Q: What does RPBE on r2SCAN geometries give for dissolved Be in Nb2N (space group P-31m) (rich limits set by the pure elements or spontaneous vacancies, ignoring other compounds) (remark: the same calculation in r2SCAN missed its lab check)?
A: The Nb-rich equilibrium activation enthalpy of diffusion via V_Nb, with its most stable site as the zero of energy is 6.17 eV and the activation energy for Nb-vacancy-mediated diffusion at equilibrium under N-rich conditions, referenced to the most stable site is 3.65 eV.

Q: What does optB86b-vdW on r2SCAN geometries give for Li solute in NbC (space group Fm-3m, #225) (element-rich limits at μ_i = μ_i(pure element) or where a vacancy formation energy reaches zero, other compounds neglected) (remark: the same calculation in r2SCAN missed its lab check; may not be converged with the cell's size; this route is in doubt)?
A: The Nb-rich equilibrium activation enthalpy of diffusion via V_Nb, with its most stable site as the zero of energy is 8.19 eV and the activation energy for Nb-vacancy-mediated diffusion at equilibrium under C-rich conditions, referenced to the most stable site is 8.07 eV.